amorphous In-Ga-Zn oxide (In:Ga:Zn = 3:1:1), O atom (of a hydroxyl; neighbours Zn at 2.10 Å (which has 5 O), In at 2.21 Å (4 O), In at 2.30 Å (6 O); H at 0.968 Å; 0.97 Å from the defect) at interstitial H (charge -1; as a hydroxyl; nearest metals Zn at 2.4 Å, Zn at 2.7 Å, In at 2.7 Å, In at 2.9 Å and In at 2.9 Å); HSE06 ΔSCF on r2SCAN geometries (remark: a learned potential made the glass; metals trap two of the electrons, and in HSE06 such forms are almost never as stable as charge +1; includes a lasting rearrangement of the glass; without the cell's charged background, about 0.2 eV higher per unit of positive charge); ΔEB(O 1s) with respect to the pristine-film O average: 1.70 eV
zinc-blende indium antimonide (space group No. 216), I substituting for Sb (I_Sb); DD-RSH-CAM (remark: this method missed its lab check); highest thermodynamically stable charge state: 2 e; lowest stable defect charge state: 0.00 e
a-InGaZnO (In:Ga:Zn = 1:3:6), O atom (bonded to 1 In and 3 Zn; 3.47 Å from the defect) at an O vacancy holding one H (charge +1; as H on metal; the missing O was bonded to 1 Ga and 3 Zn; nearest metals Zn at 1.7 Å, Zn at 2.1 Å, Ga at 2.7 Å, Zn at 2.7 Å and Ga at 3.5 Å); r2SCAN (remark: such values missed their lab check; a learned potential made the glass); ¹⁷O quadrupolar coupling constant C_Q: -0.86 MHz; electric field gradient asymmetry parameter: 0.67
B diffusion along the coincidence interface of Rh(111) with β-Si3N4(0001), matched at 25:3 surface cells, rotated by 30°, Si3N4 strained by 2% and 2%; PBEsol (remark: the same calculation in r2SCAN missed its lab check; an idealized interface); energy barrier for interstitial boron migration parallel to [1̄01]: 1.32 eV; energy barrier for interstitial boron migration parallel to [12̄1]: 1.32 eV
cubic diamond (carbon), complex formed by a C self-interstitial and a substitutional As atom (Cᵢ–As_C), lowest-energy configuration for each charge state; HSE06 (remark: the spin is unsure); E_f(strained) − E_f(unstrained) for q = +1 at EF = E_VBM, hydrostatic ΔV/V0 = -1.5%: 936 meV; E_f(strained) − E_f(unstrained) for q = +1 at EF = E_VBM, hydrostatic ΔV/V0 = +1.5%: -911 meV; formation energy shift for q = +1 at EF = EV under -2% in-plane biaxial strain on (001), energetically preferred orientation: 1589 meV; formation energy shift for q = +1 at EF = EV under +2% in-plane biaxial strain on (001), energetically preferred orientation: -2299 meV; change in defect formation energy at -1% strain under uniaxial stress along [110] for charge state +1, most favorable orientation, Fermi level at the VBM: 380 meV; change in defect formation energy at +1% strain under uniaxial stress along [110] for charge state +1, most favorable orientation, Fermi level at the VBM: -612 meV
gaseous SiHF2Br, name: bromodifluorosilane; binary-encounter-Bethe (BEB) theory on G0W0 levels//ωB97X-D3(BJ) (remark: not checked against measurements); electron energy at which the ionization cross section peaks: 82 eV
bare RuAl(110), ordered monolayer of the carboxylic acid C11H5F17O2 (R-COOH → RCOO* + ½ H2, R = 1H,1H,2H,2H-perfluorodecyl), 3.19 molecules per nm², 2 per cell; BEEF-vdW on rev-vdW-DF2 geometries (remark: not checked against measurements; r2SCAN+rVV10's magnetism here may be an artefact); per-molecule reaction energy ΔEr (from the uncoated surface and gaseous reactant, ΔEr < 0 favorable): -1.90 eV; substrate work function before coating: 4.91 eV
near-interface V_Mo in a-SiO₂/1L MoS₂, 3.1 Å into the monolayer MoS2 from interface 2, at a site bonded to 6 S, Fermi level at the VBM of monolayer MoS2, against bcc Mo; HISS (remark: one site in one model; a hybrid's energy for a metal is a doubtful reference; not checked against measurements); formation energy of the -2 charge state: 10.29 eV
3C-silicon carbide, complex formed by a vacant Si site and P substituting for Si (Va_Si–P_Si), 3C polytype, charge -1, spin 1, about Cs symmetry, nucleus: C with 3 Si at 1.82 to 1.83 Å, with the most spin, mean of 2 alike; PBEsol on HSE06 geometries; isotropic HFCC for ¹³C: 52.9 MHz; ¹³C anisotropic hyperfine parameter b (A∥ = a + 2b): 21.0 MHz; Voronoi spin population of the atom: 0.492 electrons
Al4Sb3As (space group P-43m), Pt on Al's site, an ordered alloy; r2SCAN+rVV10 with HSE06 band edges; E_ZPL (hole capture, initial charge -1): 0.83 eV; Franck–Condon shift for hole capture at charge -1: 0.12 eV; average phonon energy for hole capture in charge state -1: 24 meV; lower-bound Huang-Rhys factor for capture of a hole by the defect with charge -1: 5.1; classical barrier height Eb for nonradiative h⁺ capture at q = -1: 1.00 eV; spectral width of the emission at T = 300 K (h⁺ capture, initial q = -1): 0.19 eV
a single Cu adatom on one layer of pseudomorphic Pd on Cu(111); transition-state theory on r2SCAN+rVV10 (remark: not checked against measurements; the adatom is metastable, as it's lower once it enters or rearranges the surface; the adatom is partly embedded, or the surface buckles under it; the added element's arrangement is assumed; the prefactor is assumed, and may be tenfold off); single-path rate of place exchange between adatom and surface atom at 25 °C: 0.0033 s⁻¹; single-path rate of place exchange between adatom and surface atom at 100 °C: 4.8 s⁻¹; single-path rate of place exchange between adatom and surface atom at 250 °C: 21000 s⁻¹; single-path rate of place exchange between adatom and surface atom at 400 °C: 2.4e+06 s⁻¹
interstitial H in amorphous In-Zn-O with an In/Zn atomic ratio of 5/1, 174-atom cell, configuration 4, Fermi energy at the conduction band edge, ½H₂ reference; HISS (remark: a learned potential made the glass; not checked against measurements); formation energy at the most stable site in charge state +1: -1.47 eV; ΔEf(q = -1) at the lowest-energy site, with q = -1 limited to the hydride: 0.56 eV
Gd substituting for Hf paired with an O vacancy at the 180° domain wall on (100) in polar orthorhombic (Pca2₁) Hf₀.₅Zr₀.₅O₂, reversal of the tetragonal pattern without a polar-layer shift, cations ordered on alternate planes normal to c, one defect of charge +1 per 51 Å² of wall, at (0, 0, 0) and (0.25, -0.25, 0.25) of the nonpolar prototype cell, O site in 3-fold coordination; r2SCAN+rVV10; shortest bond length of Gd at its most favorable position at the domain wall: 2.16 angstrom; Bader charge of Gd at its most stable site at the domain wall: 2.19 e; min. Gd bond length (preferred domain): 2.13 angstrom; Gd Bader charge in the more stable domain: 2.17 e
gaseous YCl2, name: yttrium dichloride; binary-encounter-Bethe (BEB) theory on G0W0 levels//ωB97X-D3(BJ) (remark: not checked against measurements); electron-impact ionization rate constant (Maxwellian EEDF, Te = 2 eV): 1.1e-15 m³/s; electron-impact ionization rate constant (Maxwellian EEDF, Te = 3 eV): 5.5e-15 m³/s; electron-impact ionization rate constant (Maxwellian EEDF, Te = 5 eV): 2.6e-14 m³/s; electron-impact ionization rate constant (Maxwellian EEDF, Te = 10 eV): 1.1e-13 m³/s
(111) facet of MgO, hydroxylated to 13.1 bridging OH per nm², Cl atom (bonded to Si; accepting 2 H bonds from O; Cl-Si 2.25 Å) of intact adsorbed SiH2Cl2, adsorbed at a surface density of 1.09 × 10¹⁴ per cm²; r2SCAN on r2SCAN+rVV10 geometries (remark: at best metastable, as a reacted form is lower; a bond of the surface opens); ground-state Bader charge of Cl: -0.77 e; net Bader charge of the core-ionized chlorine atom, core-hole charge included: 0.00 e; adsorbate Bader electron gain in the core-hole state (overstates charge transfer): 0.13
interstitial H in amorphous In-Hf-O with an In/Hf atomic ratio of 5/1, -1 charge state, H–In and H–Hf bond lengths 1.80 and 2.06 Å, shortest H···O distance 2.34 Å; r2SCAN (remark: a learned potential made the glass; this method's wavenumbers just missed their lab check); ω_max of H (harmonic): 1755 cm-1; Bader atomic charge of H: -0.50 e
wurtzite AlN (space group P63mc), Li on Al's site next to Sc on Al's site, charge +1, spin 3/2, about Cs symmetry, nucleus: N with 3 Al at 1.91 to 1.94 Å and 1 Li at 2.11 Å, with the most spin; HSE06; ¹⁴N A-tensor eigenvalue of smallest magnitude: -4.72 MHz; principal component of A(¹⁴N) with the second-largest magnitude: -4.77 MHz; ¹⁴N hyperfine A-tensor eigenvalue with the largest absolute value: 28.9 MHz; core contribution to A_iso(¹⁴N): -11.3 MHz
SnO (space group P4/nmm), litharge structure, in tension along [001], other stresses relaxed; r2SCAN+rVV10; d_min(Sn–O) at peak stress (neighbor pairs of the unstrained lattice): 2.22 angstrom; maximum Sn–O bond length at peak stress (bonds as defined in the unstrained crystal): 2.22 angstrom; minimum O–O distance at maximum stress among atoms that are neighbors in the unstrained crystal: 2.67 angstrom; length of the longest original O–O bond at the stress maximum: 2.67 angstrom
amorphous Si3N4 with 4.3 F and 4.3 NH per nm², etch step (*N)SiF3 + Cl(g) → *N• + SiClF3(g) (Cl• breaking the last Si-N back bond, from the Si side; once the site has reacted with 2 HF), Si site with initial d(Si–F) = 1.57, 1.58, 1.58 Å and d(Si–N) = 1.67 Å, 1.16 nm² supercell; transition-state theory on HSE06-D3(BJ)//r2SCAN+rVV10 (remark: this method missed its lab check on barriers; a higher saddle may lie on the way; its edge-sharing tetrahedra may be unusually reactive; one patch of a glass that a learned potential made; one site of one small amorphous model; semilocal DFT tends to lower or remove radicals' barriers; the products lie above the transition state; the surface is metastable, as it has a lower form; without the halogen atom's spin-orbit coupling); log10 of the reaction rate per free site (s⁻¹) from the gas at 1 Torr and 600 °C: 3.3
reaction Al(C2H5)2(EtCp)* → Al(C2H5)2* + (EtCp)* on Al-terminated NiAl(100); r2SCAN+rVV10//rev-vdW-DF2 (remark: this method puts whole depositions too far uphill; an adsorbate's ring lies on the surface, and has nearly left its metal); ΔrE for separately adsorbed species: -0.81 eV
monoclinic hafnium oxide (space group No. 14), complex formed by a vacant O site and S substituting for O (Va_O–S_O), charge -1, spin 1/2, on the O site with 3 Hf at a mean 2.08 Å and the O site with 3 Hf at a mean 2.08 Å, about C1 symmetry, nucleus: Hf with 5 O at 2.12 to 2.37 Å and 1 S at 2.37 Å, with the most spin; HSE06 (remark: hardly checked against measurements for such a metal; this charge is never the stable one; the orbital term is left out, and may be large; the isotropic part lacks core polarization); smallest-magnitude principal value of the ¹⁷⁷Hf hyperfine tensor: -3.13 MHz; intermediate-magnitude principal value of the ¹⁷⁷Hf hyperfine tensor: 15.9 MHz; largest-magnitude principal value of the ¹⁷⁷Hf hyperfine tensor: 23.4 MHz
Bi_6 on unpassivated Si(100) p(2×2) (buckled-dimer reconstruction), putative global minimum, unreacted with the surface; rev-vdW-DF2 (remark: the same calculation in r2SCAN+rVV10 missed its lab check); −E_form per atom of the adsorbed cluster, relative to isolated adatoms (positive = stable): 0.67 eV; energy to remove one atom from the cluster as an isolated adatom: 1.08 eV; cluster binding energy per atom with respect to atoms in vacuum (> 0 if bound): 3.42 eV; splitting energy into 4-atom + 2-atom adsorbed clusters: -0.09 eV; splitting energy into 3-atom + 3-atom adsorbed clusters: 0.48 eV
the reaction SiN(CH3)2* → N(CH3)2* + Si* on Mo/Si-terminated tetragonal MoSi2(110); rev-vdW-DF2 (remark: this method missed its lab check); ETS − EIS, with the adsorbed reactant as initial state: 0.60 eV
hydroxylated (1̄11) face of monoclinic-phase ZrO₂ bearing 4.5 bridging OH groups per square nanometer, C atom (bonded to 2 H and 2 C; one of 2 alike) of intact adsorbed Ru(EtCp)2, adsorbed at a surface density of 0.75 × 10¹⁴ per cm²; PBEsol ΔSCF on r2SCAN+rVV10 geometries (remark: not checked against measurements); core-level C 1s binding-energy shift (relative to C bonded to 2 H and 2 C in gaseous Ru(EtCp)2): -0.56 eV